A Na_Sn-H_i pair in α-tin monoxide [P4/nmm, No. 129] (charge 0, C1 symmetry, local vibrational mode: the 2nd highest of 3, a bend or wag of H across its bond to O) was studied in HSE06 at r2SCAN's lattice, where its harmonic wavenumber ν̃ equals 928 cm⁻¹.